hybrid DFT (HSE06) run on Y3Sb2Se (11-20) surface [P-3m1], 8.5 Å thick (remark: doubtful: it includes the strain energy of another functional's geometry) finished: surface energy = 1.02 J/m2
PET-OMat-S (machine-learned potential) run on Ba2RhNi (11-20) surface [R3m], 8.5 Å thick finished: surface energy = 0.48 J/m2
SG4 run on Pd2AuSn4 (1 1 0) surface [C2/m], 3.7 Å thick (remark: doubtful: it includes the strain energy of another functional's geometry) finished: surface energy = 0.77 J/m2
WC run on RhNi4Cu4 (0 0 1) surface [I4/mmm], 7.0 Å thick (remark: doubtful: it includes the strain energy of another functional's geometry) finished: surface energy = 2.51 J/m2
optB88-vdW run on Y2Ge3 (0 0 1) surface [Immm], 8.3 Å thick (remark: doubtful: it includes the strain energy of another functional's geometry) finished: surface energy = 1.90 J/m2
DFT (r2SCAN) run on GdCoSi3 (1 0 0) surface [I4mm], 4.0 Å thick finished: surface energy = 1.44 J/m2
DFT-PBEsol run on HgP2 [P43212], (001) surface, 19.6 Å film finished: surface energy = 0.40 J/m2
r²SCAN+SOC run on HgBiAs (11-20) surface [P3m1], 6.1 Å thick (remark: doubtful: it includes the strain energy of another functional's geometry) finished: surface energy = 0.29 J/m2
DFT (r2SCAN) run on PdNiSn (0 1 0) surface [P2_1/m], 9.4 Å thick finished: surface energy = 1.44 J/m2
DFT (r2SCAN) run on Ba3O2 (1 1 0) surface [I4_1md], 5.5 Å thick finished: surface energy = 0.30 J/m2
DFT-PBEsol run on ScAgGa (10-10) surface [P-62m], 19.2 Å thick finished: surface energy = 1.53 J/m2
DFT (r2SCAN) run on Mg5LaY2 [I4/mmm], (100) surface, 10.6 Å film finished: surface energy = 0.98 J/m2